First-principles data

As4La5P2Y (C2/m) / HSE (remark: doubtful: it includes the strain energy of another functional's geometry) / mixing enthalpy with respect to Immm La3PAs2 and Immm Y3PAs2: 14.28 meV atom⁻¹